DFT results

Q: What does GGA-PBEsol give for rhombohedral La4O (R-3m, no. 166)?
A: The cell length a is 7.202 angstrom and the c is 8.844 angstrom.

Q: What does PET-OMat-S (machine-learned potential) give for the (10-10) surface plane of trigonal SnPbS2 (P-3m1, no. 164) (slab thickness = 4.7 Å)?
A: The surface energy is 0.20 J/m2.

Task: estimate the PBEsol+DMFT result for NaMoO2 (P-1).
Answer: long-time d-shell moment in the paramagnet (maximum over sites) 0.067 μ_B and largest unscreened (instantaneous) d-shell local moment 1.592 μ_B

Task: estimate the HSE result for the (001) surface plane of monoclinic Ga2Ni8Sb (C2/m, no. 12) (slab thickness = 16.4 Å) (remark: doubtful: it includes the strain energy of another functional's geometry).
Answer: surface energy 1.95 J/m2

Task: estimate the PET-OMAD-S (machine-learned potential) result for a neutral Ta vacancy in TaIr7 (Fm-3m) (32-atom cell, Ir-rich).
Answer: ΔEf 0.78 eV

Q: What does optB86b-vdW give for tetragonal FeVMg6O8 (P4/mmm, no. 123)?
A: The electronic density of states near the Fermi level (within about 0.4 eV) is 0.301 states/eV per atom, the spin polarization ratio near the Fermi energy is -14.85 % and the maximum local spin moment is 3.330 μ_B.

Task: estimate the vdW-DF result for monoclinic Pt3TiS3Te3Se2 (Cm, no. 8).
Answer: electronic density of states near the Fermi level (within about 0.4 eV) 0.234 states/eV per atom

Q: What does r²SCAN give for the (0001) surface plane of rhombohedral Co3Ti (R-3m, no. 166) (slab thickness = 12.3 Å) (remark: doubtful)?
A: The surface energy is 2.33 J/m2.

Q: What does r²SCAN give for SrMnZrN3 (P21/m)?
A: The electronic density of states near the Fermi level (within about 0.4 eV) is 0.247 states/eV per atom, the spin polarization ratio near the Fermi energy is 5.79 % and the maximum local spin moment is 2.133 μ_B.

Task: estimate the r2SCAN+D3(BJ)-ATM result for Bi substituting for Te (site 2 of 3) in Cd2Zn2SeTe3 (P3m1) (1 in 12) (remark: doubtful: the moment doesn't fit the electron count, so bands are partly filled on this k-mesh).
Answer: calculated energy gap between occupied and unoccupied states 0.000 eV

Task: estimate the LDA result for neutral interstitial potassium in rhombohedral CdK4Br6 (R-3c, no. 167) (vs. pure elements, 44 atoms/cell) (remark: doubtful: it includes the strain energy of another functional's geometry).
Answer: ΔEf -0.36 eV

Task: estimate the GGA-PBEsol result for monoclinic Pd8CoFeMn (Cm, no. 8) (remark: doubtful).
Answer: electronic density of states near the Fermi level (within about 0.4 eV) 0.957 states/eV per atom, spin polarization ratio near the Fermi energy -22.97 %, maximum local spin moment 3.724 μ_B and mixing enthalpy with respect to C2/m Fe2CoPd8 and C2/m Mn2CoPd8 -0.178 meV per atom